Task: estimate the r2SCAN on HSE06 geometries result for a Si vacancy adjacent to H in an interstitial position in 4H-silicon carbide (4H polytype, charge -1, spin 1, on the hexagonal site of Si, about C3v symmetry, nucleus: C with 1 H at 1.10 Å and 3 Si at 1.86 Å, 3.31 Å from the atom with the most spin) (remark: in a test radical the isotropic part was over 25% off the all-electron value).
Answer: isotropic HFCC for ¹³C -4.73 MHz and b(¹³C) (where A∥ = a + 2b) -0.05 MHz